DFT results

* Y2Co2Ga [P4/mbm, no. 127], neutral antisite cobalt on the gallium sublattice, supercell size: 30 atoms: DFT-r2SCAN density of states within about 0.4 eV of the Fermi energy 0.784 states/eV per atom, spin polarization ratio near the Fermi energy -33.53 %, total spin moment per cell 13.8 Bohr magnetons, max. atomic spin moment m_s 2.029 Bohr magnetons
* GeSbTe3, sheet: r²SCAN+SOC density of states within about 0.4 eV of the Fermi energy 0.508 states/eV per atom
* SrCa2YPt [P4/mmm], neutral Sr vacancy, 30-atom cell: vdW-DF2 density of states within about 0.4 eV of the Fermi energy 0.799 states/eV per atom
* Ta6PdPt [Pm-3, no. 200]: DFT-r2SCAN (remark: doubtful: the average over energy may be far from the value at the Fermi level itself, and can even change the other way) density of states within about 0.4 eV of the Fermi energy 0.931 states/eV per atom
* ZrNb3Ti2Ge4 [Amm2]: WC density of states within about 0.4 eV of the Fermi energy 0.472 states/eV per atom
* Nb3Mo3SnGe [R3, no. 146], neutral interstitial nitrogen atom, supercell size: 32 atoms: HSEsol density of states within about 0.4 eV of the Fermi energy 0.335 states/eV per atom
* TiNbI6 [C2/m, no. 12]: r²SCAN+D3(BJ) density of states within about 0.4 eV of the Fermi energy 0.919 states/eV per atom, spin polarization ratio near the Fermi energy 34.99 %, max. atomic spin moment m_s 0.878 Bohr magnetons
* HfZr12Al3 [P4/mmm, no. 123]: HSEsol density of states within about 0.4 eV of the Fermi energy 0.793 states/eV per atom